Computed values

Compound & Case & Theory & E(HOMO) [eV] & Lowest unoccupied MO energy (orbital may be spatially diffuse) [eV] & Continuum solvation energy [kJ/mol] & Magnitude of the dipole moment with the center of mass as origin [D] \\
\hline
aqueous species VCl(H$_2$O)$_5$²⁺ & octahedral structure, 2S + 1 = 3 & ωB97M-V/SMD//B3LYP-D4 with no outer waters & -10.255 & -1.229 & -978.7 & 13.97 \\
PdCl$_3$(OH)²⁻ (aq) & square planar, spin multiplicity 1 & ωB97M-V/SMD//B3LYP-D4 with no outer waters & -8.659 & 0.167 & -763.0 & 1.93 \\